We ran rev-vdW-DF2 on the Ag_Pd defect (next to 4 Al and 8 Pd) in tetragonal AlPd6Ta in No. 123 (1/24 substitution) (remark: doubtful: it includes the strain energy of another functional's geometry) and found that its energy of substitution is 0.9 eV. We ran r²SCAN on monoclinic Zr2Hf3N5 in No. 8 and found that its D(E) averaged from about 0.4 eV below to about 0.4 eV above E_F is 0.307 states/eV per atom.